Compound, Space group, Functional, Remark, Energy of mixing from Li2O and Ag2O in the Fm-3m structure [meV/atom]
cubic LiAgO, #216, r²SCAN+D3(BJ), doubtful: it includes the strain energy of another functional's geometry, 220.6
cubic Li7AgO4, #215, HSE06 hybrid DFT, doubtful: it includes the strain energy of another functional's geometry, 85.14